crystal	system	functional	result
gas-phase reaction Ru(tmm)(CO)2 + SiH(OSiH3)3 → RuH(Si(OSiH3)3)(tmm)(CO)2	second reactant: a molecular model of a hydride; surface modeled: silica; tmm: trimethylenemethane	ωB97X-D3(BJ)	Hirshfeld charge on the Ru in the first reactant 0.34 e; H-Si distance (reacting bond in the second reactant) 1.47 Å; H-Si Mayer bond order (reacting bond in the second reactant) 0.97
gas-phase oxidative addition Ru(cymene) + HCl → RuH(cymene)Cl	cymene: p-cymene	ωB97X-V	Hirshfeld charge on the Ru in the first reactant 0.19 e
gas-phase oxidative addition Ru(chd)(CO)2 + H2O → RuH(chd)(OH)(CO)2	chd: 1,3-cyclohexadiene	ωB97X-D3(BJ)	Hirshfeld charge on the Ru in the first reactant 0.30 e; O-H distance (reacting bond in the second reactant) 0.96 Å; O-H Mayer bond order (reacting bond in the second reactant) 1.00; Hirshfeld charge on the O in the second reactant -0.33 e
oxidative addition reaction Ru(CH2CHCHCH2)(CO)2 + HI → RuH(CH2CHCHCH2)I(CO)2 in the gas phase	-	ωB97X-D3(BJ)	Hirshfeld charge on the Ru in the first reactant 0.31 e; I-H distance (reacting bond in the second reactant) 1.61 Å; I-H Mayer bond order (reacting bond in the second reactant) 0.99; Hirshfeld charge on the I in the second reactant -0.06 e